{"compound": "low-density a-InGaZnO₄ (ρ = 5.24 g/cm³)", "system": "O atom (bonded to 1 In, 1 Ga and 2 Zn; 3.87 Å from the defect) at interstitial H (charge +1; as a hydroxyl; nearest metals Zn at 2.7 Å, Zn at 2.7 Å, Zn at 2.7 Å, Zn at 3.5 Å and In at 3.8 Å)", "method": "HSE06 on r2SCAN geometries", "remark": "such values missed their lab check; a learned potential made the glass; the sign means little, as η is near 1", "electric quadrupole coupling constant C_Q of the O-17 nucleus [MHz]": -3.13}